r²SCAN shifted to the HSE06 gap gives Cs2RbCmF6 (Fm-3m, No. 225) a refractive index at long wavelengths of 1.47, an electronic permittivity of 2.17, a refractive index at 589 nm of 1.48, a Abbe number of 81, an onset of direct absorption at 1 per μm of 7.48 eV and a calculated onset above band gap of 1.96 eV.